{"compound": "PdPtHfMg", "space_group": "F-43m, no. 216", "method": "PET-OMat-S (machine-learned potential)", "polycrystalline longitudinal sound velocity [km/s]": 3.988, "transverse elastic wave velocity in the polycrystal [km/s]": 1.780, "Debye characteristic temperature from elastic data [K]": 231.4}
{"compound": "Ta3Mn3Co3Al2Ga", "space_group": "Imm2", "method": "r2SCAN", "harmonic mean of the directional hole effective masses [m0]": 0.578, "shear modulus (VRH average) [GPa]": 141.4, "Young's modulus (Voigt–Reuss–Hill average) [GPa]": 352.1, "ΔE_mix vs. F-43m TaMnCoGa and F-43m TaMnCoAl [meV/atom]": -0.948, "Poisson's ratio νH in the Hill approximation": 0.244, "polycrystalline longitudinal sound velocity [km/s]": 6.198}